Calculated properties

We ran binary-encounter-Bethe (BEB) theory on G0W0 levels//ωB97X-D3(BJ) on gaseous MgCl(OH) (name: chloro(hydroxo)magnesium) (remark: not checked against measurements) and found that its peak position of the electron-impact ionization cross section is 69 eV.
We ran binary-encounter-Bethe (BEB) theory on G0W0 levels//ωB97X-D3(BJ) on gaseous Mg(OH)(OMe) (name: hydroxo(methoxo)magnesium) (remark: not checked against measurements) and found that its peak position of the electron-impact ionization cross section is 78 eV.